Compound  Space group  Case  Method  Remark  Result
K2PdO2  Cmc21  neutral Li interstitial, 30-atom cell  r2SCAN+D3(BJ)  -  total spin magnetic moment of the cell 1 Bohr magnetons; maximum local spin moment 0.669 Bohr magnetons
Bi2SbAs5Te6  Pm  -  r2SCAN meta-GGA  -  excess enthalpy over a mechanical mixture of Pm Bi3As5Te6 and Pm Sb3As5Te6 -2.399 meV/atom
Zn2AgLa  Pnma  -  r2SCAN meta-GGA  -  unit-cell edge length a 7.076 angstrom; b 4.537 angstrom; unit cell dimension c 10.38 angstrom; density 7.527 g/cm^3; ⟨d_NN⟩ 2.761 angstrom; separation of the closest pair of atoms 2.624 angstrom
Al3As2Sb  Pm  neutral V_As (site 3 of 4), 48-atom supercell, elemental reference states  HSE06 hybrid DFT  -  formation enthalpy 4.52 eV
(10-11)-oriented Co7Ti6 surface  R-3m  12.1 Å thick film  r2SCAN meta-GGA  doubtful  surface energy σ 2.54 J/m^2
W9NiSi6  C2  -  optPBE-vdW  -  DOS within ~0.4 eV of E_F 0.492 states/eV per atom
MgCd2S2Te  Cm  -  HSE06 hybrid DFT  -  average volume per atom 27.7 A^3/atom
Bi2Ca2Ba2S  Fmmm  -  HSE06 hybrid DFT  -  unit-cell edge length a 5.290 angstrom; unit cell dimension c 18.25 angstrom; density 5.234 g/cm^3; ⟨d_NN⟩ 3.039 angstrom; mean nearest-neighbour distance of Ba 3.149 angstrom
(100)-oriented CuCoTi6 surface  I4/mmm  4.2 Å thick film  N12  -  DOS within ~0.2 eV of E_F 1.404 states/eV per atom
(10-10)-oriented rhombohedral sodium azide surface  -  10.5 Å thick film  DFT (PBEsol)  -  ionisation energy 4.08 eV
Mg2ZrPb  P4/mmm  -  r2SCAN meta-GGA  -  average volume per atom 22.0 A^3/atom
Nb3Ti5C4  Cm  -  r2SCAN meta-GGA  -  unit-cell edge length a 10.61 angstrom; b 6.105 angstrom; unit cell dimension c 6.119 angstrom